crystal, case, theory, remark, result
a-Al2O3 with a surface OH coverage of 7.2 per nm², "Mo(CO)6 adsorbed on a full inhibitor layer of octylphosphonic acid (bound by OctPO3H2 → OctPO3H2*; 4.5 per nm²), less one molecule per cell,, 1.11 nm² surface unit cell", transition-state theory on HSE06-D3(BJ)//r2SCAN+rVV10, not checked against measurements; one patch of a glass that a learned potential made; the reference layer relaxed to a lower form; the slab has a lower form; with estimated vibrations, "E_a(molecular desorption, 250 °C) in the Arrhenius rate law 0.50 eV; log10[k_des,mol (s⁻¹)] at 150 °C 10.4; log10[k_des,mol (s⁻¹)] at 250 °C 11.6; log10[k_des,mol (s⁻¹)] at 350 °C 12.3"
pristine TiN(100), "WOCl4 adsorbed on a full inhibitor layer of aniline (bound by aniline → C6H6N* + ½ H2; 4.5 per nm²), less one molecule per cell,, 1.78 nm² surface unit cell", transition-state theory on optB88-vdW//r2SCAN+rVV10, not checked against measurements; with estimated vibrations, "E_a(molecular desorption, 400 °C) in the Arrhenius rate law 3.23 eV; log10[k_des,mol (s⁻¹)] at 250 °C -12.4; log10[k_des,mol (s⁻¹)] at 400 °C -5.4; log10[k_des,mol (s⁻¹)] at 550 °C -1.0"
"chlorinated (-111) surface of monoclinic HfO2 with terminal and bridging Cl coverages of 2.3 and 6.9 nm⁻², respectively", "tetrakis(tert-butoxo)hafnium adsorbed, 1.31 nm² surface unit cell", transition-state theory on optB88-vdW//r2SCAN+rVV10, not checked against measurements; includes the strain of a crowded layer, "E_a(molecular desorption, 250 °C) in the Arrhenius rate law 1.19 eV; log10[k_des,mol (s⁻¹)] at 150 °C 5.0; log10[k_des,mol (s⁻¹)] at 250 °C 7.7; log10[k_des,mol (s⁻¹)] at 350 °C 9.5; log10[k_des,mol (s⁻¹)] at 450 °C 10.8"
a-Si3N4 with 4.3 NH2/nm² and 4.3 NH/nm², "bis(acetylacetonato)dicarbonylruthenium adsorbed, 2.33 nm² surface unit cell", transition-state theory on r2SCAN+rVV10, not checked against measurements; one patch of a glass that a learned potential made; the slab has a lower form, "E_a(molecular desorption, 250 °C) in the Arrhenius rate law 0.93 eV; log10 of the attempt frequency for molecular desorption in s⁻¹ at 250 °C 19.6; log10[k_des,mol (s⁻¹)] at 150 °C 8.4; log10[k_des,mol (s⁻¹)] at 250 °C 10.6; log10[k_des,mol (s⁻¹)] at 350 °C 12.0; log10[k_des,mol (s⁻¹)] at 450 °C 13.0"
a-SiO2 with a surface OH coverage of 4.1 per nm², "HfCl4 adsorbed on a full inhibitor layer of (dimethylamino)dimethyl(3,3,3-trifluoropropyl)silane (bound by SiMe2(C2H4CF3)(NMe2) + H* → SiC5H10F3* + C2H7N; 2.1 per nm²), 1.45 nm² surface unit cell", transition-state theory on HSE06-D3(BJ)//r2SCAN+rVV10, not checked against measurements; one patch of a glass that a learned potential made; the slab has a lower form; with estimated vibrations, "E_a(molecular desorption, 250 °C) in the Arrhenius rate law 0.62 eV; log10[k_des,mol (s⁻¹)] at 150 °C 9.9; log10[k_des,mol (s⁻¹)] at 250 °C 11.3; log10[k_des,mol (s⁻¹)] at 350 °C 12.3"
bare Mo(110) surface, "bis(cyclopentadienyl)cobalt adsorbed, 1.12 nm² surface unit cell", transition-state theory on rev-vdW-DF2//r2SCAN+rVV10, this method missed its lab check on desorption; crowded by its periodic images; the adsorbed molecule has a nearly broken bond, "E_a(molecular desorption, 250 °C) in the Arrhenius rate law 4.42 eV; log10[k_des,mol (s⁻¹)] at 150 °C -32.5; log10[k_des,mol (s⁻¹)] at 250 °C -22.4; log10[k_des,mol (s⁻¹)] at 350 °C -15.6; log10[k_des,mol (s⁻¹)] at 450 °C -10.7"
bare W(110), "bis(ethylcyclopentadienyl)ruthenium adsorbed on a full inhibitor layer of aniline (bound by aniline → C6H6N* + ½ H2; 2.7 per nm²), 1.48 nm² cell", transition-state theory on optB88-vdW//r2SCAN+rVV10, not checked against measurements; with estimated vibrations, "E_a(molecular desorption, 250 °C) in the Arrhenius rate law 1.07 eV; log10[k_des,mol (s⁻¹)] at 150 °C 5.5; log10[k_des,mol (s⁻¹)] at 250 °C 8.0; log10[k_des,mol (s⁻¹)] at 350 °C 9.6"
amorphous Ta2O5 with 4.7 OH/nm² after O-H* + Ru(dmpd)2 → O-Ru(dmpd)* + Hdmpd, "H2 adsorbed, 1.27 nm² surface unit cell", transition-state theory on ωB97M-V//r2SCAN+rVV10, not checked against measurements; one patch of a glass that a learned potential made; the precursor's own reaction is doubtful; the reference surface relaxed to a lower form; the slab has a lower form, "E_a(molecular desorption, 250 °C) in the Arrhenius rate law 0.38 eV; log10[k_des,mol (s⁻¹)] at 150 °C 11.1; log10[k_des,mol (s⁻¹)] at 250 °C 11.9; log10[k_des,mol (s⁻¹)] at 350 °C 12.5; log10[k_des,mol (s⁻¹)] at 450 °C 12.9"
bare Ir(111) surface, "MoF6 adsorbed, 1.02 nm² surface unit cell", transition-state theory on r2SCAN+rVV10, the adsorbed molecule has a nearly broken bond, "E_a(molecular desorption, 250 °C) in the Arrhenius rate law 0.91 eV; log10 of the attempt frequency for molecular desorption in s⁻¹ at 250 °C 17.0; log10[k_des,mol (s⁻¹)] at 150 °C 6.2; log10[k_des,mol (s⁻¹)] at 250 °C 8.3; log10[k_des,mol (s⁻¹)] at 350 °C 9.6; log10[k_des,mol (s⁻¹)] at 450 °C 10.6"
amorphous InGaZnO4 with 6.9 OH per nm², "tricarbonyl(2,3-dimethylbutadiene)ruthenium adsorbed, 1.16 nm² cell", transition-state theory on r2SCAN+rVV10, not checked against measurements; one patch of a glass that a learned potential made; the slab has a lower form, "E_a(molecular desorption, 250 °C) in the Arrhenius rate law 0.81 eV; log10 of the attempt frequency for molecular desorption in s⁻¹ at 250 °C 18.0; log10[k_des,mol (s⁻¹)] at 150 °C 8.3; log10[k_des,mol (s⁻¹)] at 250 °C 10.2; log10[k_des,mol (s⁻¹)] at 350 °C 11.4; log10[k_des,mol (s⁻¹)] at 450 °C 12.3"
bare Ru(0001) surface, "tricarbonyl(trimethylenemethane)ruthenium adsorbed on a full inhibitor layer of imidazole (bound by imidazole → C3H3N2* + ½ H2; 4.4 per nm²), less one molecule per cell,, 1.57 nm² surface unit cell", transition-state theory on rev-vdW-DF2//r2SCAN+rVV10, not checked against measurements; with estimated vibrations, "E_a(molecular desorption, 250 °C) in the Arrhenius rate law 0.53 eV; log10[k_des,mol (s⁻¹)] at 150 °C 11.2; log10[k_des,mol (s⁻¹)] at 250 °C 12.4"
Si0.5Ge0.5(100)(2×1) at 1 ML H coverage (one H on each dimer atom), "MoOCl4 adsorbed, 1.22 nm² surface unit cell", transition-state theory on r2SCAN+rVV10, not checked against measurements; an electron probably moves on adsorption; one random arrangement of the alloy, "E_a(molecular desorption, 250 °C) in the Arrhenius rate law 0.77 eV; log10 of the attempt frequency for molecular desorption in s⁻¹ at 250 °C 16.6; log10[k_des,mol (s⁻¹)] at 150 °C 7.4; log10[k_des,mol (s⁻¹)] at 250 °C 9.2; log10[k_des,mol (s⁻¹)] at 350 °C 10.3; log10[k_des,mol (s⁻¹)] at 450 °C 11.2"
amorphous WO3 with 4.1 × 10¹⁴ OH/cm² (model of W native oxide), "MoO2Cl2 adsorbed on a full inhibitor layer of trimethoxy(propyl)silane (bound by Si(nPr)(OMe)3 + H* → SiC5H13O2* + CH4O; 2.0 per nm²), 1.46 nm² surface unit cell", transition-state theory on HSE06-D3(BJ)//r2SCAN+rVV10, not checked against measurements; one patch of a glass that a learned potential made; with estimated vibrations, "E_a(molecular desorption, 400 °C) in the Arrhenius rate law 0.70 eV; log10[k_des,mol (s⁻¹)] at 250 °C 11.1; log10[k_des,mol (s⁻¹)] at 400 °C 12.6"
"GaN(0001), with OH on three in four of the top Ga atoms and H2O on the rest", "tricarbonyl(trimethylenemethane)ruthenium adsorbed, 1.05 nm² cell", transition-state theory on r2SCAN+rVV10, not checked against measurements; the polar slab has an unscreened field; the slab has a lower form, "E_a(molecular desorption, 250 °C) in the Arrhenius rate law 0.42 eV; log10 of the attempt frequency for molecular desorption in s⁻¹ at 250 °C 17.0; log10[k_des,mol (s⁻¹)] at 150 °C 11.9; log10[k_des,mol (s⁻¹)] at 250 °C 12.9"
uncovered cubic TaN(100) in a distorted form, "HfCl4 adsorbed on a full inhibitor layer of acetic acid (bound by AcOH → C2H3O2* + ½ H2; 5.2 per nm²), less one molecule per cell,, 1.54 nm² surface unit cell", transition-state theory on rev-vdW-DF2//r2SCAN+rVV10, not checked against measurements; its electronic state is in doubt; the ideal slab's distortion is peculiar to this cell; with estimated vibrations, "E_a(molecular desorption, 250 °C) in the Arrhenius rate law 2.48 eV; log10[k_des,mol (s⁻¹)] at 150 °C -11.6; log10[k_des,mol (s⁻¹)] at 250 °C -5.9; log10[k_des,mol (s⁻¹)] at 350 °C -2.1"
"bare NiSi(010), in the setting Pnma, whose b is the shortest axis", "tetrakis(ethylmethylamido)hafnium adsorbed, 2.26 nm² cell", transition-state theory on r2SCAN+rVV10, not checked against measurements; the slab has a lower form, "E_a(molecular desorption, 250 °C) in the Arrhenius rate law 3.05 eV; log10 of the attempt frequency for molecular desorption in s⁻¹ at 250 °C 25.1; log10[k_des,mol (s⁻¹)] at 150 °C -11.2; log10[k_des,mol (s⁻¹)] at 250 °C -4.2; log10[k_des,mol (s⁻¹)] at 350 °C 0.5; log10[k_des,mol (s⁻¹)] at 450 °C 3.8"
disordered RuO2 adlayer on Ru(0001) with surface OH coverage of 3.8 per nm² (model of native RuOx on Ru), "tricarbonyl(trimethylenemethane)ruthenium adsorbed on a full inhibitor layer of pyridine (bound by pyridine → pyridine*; 1.9 per nm²), 1.57 nm² surface unit cell", transition-state theory on r2SCAN+rVV10, not checked against measurements; one patch of a glass that a learned potential made; the reference layer relaxed to a lower form; with estimated vibrations, "E_a(molecular desorption, 250 °C) in the Arrhenius rate law 0.97 eV; log10 of the attempt frequency for molecular desorption in s⁻¹ at 250 °C 17.6; log10[k_des,mol (s⁻¹)] at 150 °C 6.0; log10[k_des,mol (s⁻¹)] at 250 °C 8.2; log10[k_des,mol (s⁻¹)] at 350 °C 9.7"
bare Pt(111), "HfCl4 adsorbed on a full inhibitor layer of butylphosphonic acid (bound by BuPO3H2 → PC4H10O3* + ½ H2; 4.8 per nm²), 1.67 nm² cell", transition-state theory on optB88-vdW//r2SCAN+rVV10, not checked against measurements; with estimated vibrations, "E_a(molecular desorption, 250 °C) in the Arrhenius rate law 0.88 eV; log10[k_des,mol (s⁻¹)] at 150 °C 6.6; log10[k_des,mol (s⁻¹)] at 250 °C 8.7; log10[k_des,mol (s⁻¹)] at 350 °C 10.0"
bare Cu(111) surface, "(cyclopentadienyl)trimethoxohafnium adsorbed on a full inhibitor layer of butanethiol (bound by BuSH → C4H9S* + ½ H2; 6.1 per nm²), less one molecule per cell,, 1.48 nm² surface unit cell", transition-state theory on optB88-vdW//r2SCAN+rVV10, not checked against measurements; with estimated vibrations, "E_a(molecular desorption, 250 °C) in the Arrhenius rate law 0.94 eV; log10[k_des,mol (s⁻¹)] at 150 °C 7.1; log10[k_des,mol (s⁻¹)] at 250 °C 9.3; log10[k_des,mol (s⁻¹)] at 350 °C 10.7"
"hydroxylated rutile SnO2(110), with 4.7 terminal OH and 4.7 bridging OH per nm²", "(cyclopentadienyl)tris(dimethylamido)hafnium adsorbed, 1.29 nm² cell", transition-state theory on HSE06-D3(BJ)//r2SCAN+rVV10, not checked against measurements; an electron probably moves on adsorption; sensitive to the slab's thickness, "E_a(molecular desorption, 250 °C) in the Arrhenius rate law 0.90 eV; log10[k_des,mol (s⁻¹)] at 150 °C 8.3; log10[k_des,mol (s⁻¹)] at 250 °C 10.4; log10[k_des,mol (s⁻¹)] at 350 °C 11.8; log10[k_des,mol (s⁻¹)] at 450 °C 12.7"
bare Co(0001) surface, "dicarbonyl(cyclopentadienyl)cobalt adsorbed, 0.84 nm² surface unit cell", transition-state theory on r2SCAN+rVV10, -, "E_a(molecular desorption, 250 °C) in the Arrhenius rate law 2.69 eV; log10 of the attempt frequency for molecular desorption in s⁻¹ at 250 °C 18.9; log10[k_des,mol (s⁻¹)] at 150 °C -13.2; log10[k_des,mol (s⁻¹)] at 250 °C -7.0; log10[k_des,mol (s⁻¹)] at 350 °C -2.9; log10[k_des,mol (s⁻¹)] at 450 °C 0.1"